We ran DFT-r2SCAN on La4Zn3Al (R-3m) and found that its volume is 26.8 Å³/atom.